C49 hafnium digermanide, -1.5% biaxial strain in the (001) plane
functional: r2SCAN+D3(BJ)-ATM
electronic DOS in a window of about ±0.2 eV centered on the Fermi energy: 0.243 states/eV per atom
E(ε) − E(0): 5.670 meV atom⁻¹
average in-plane stress (σ<sub>xx</sub> + σ<sub>yy</sub>)/2 (tensile > 0): -3.505 GPa

Ti<sub>5</sub>Ru<sub>4</sub>Al (space group No. 123)
functional: DFT (r2SCAN)
electronic DOS in a window of about ±0.2 eV centered on the Fermi energy: 0.483 states/eV per atom

CoNi2Ga (space group P4/mmm), -1% uniaxial strain along [001]
functional: rVV10
electronic DOS in a window of about ±0.2 eV centered on the Fermi energy: 1.139 states/eV per atom
avg. Fermi velocity v<sub>F</sub>: 1.933 10⁵ m/s
spin polarization near the Fermi level: -75.11 %
maximum atom-resolved spin moment: 1.295 μB
E(ε) − E(0): 0.463 meV atom⁻¹
longitudinal stress in uniaxial tension (+) or compression (−): -1.189 GPa

NiCu3In2 (space group P-3m1)
functional: LDA (VWN)
electronic DOS in a window of about ±0.2 eV centered on the Fermi energy: 0.307 states/eV per atom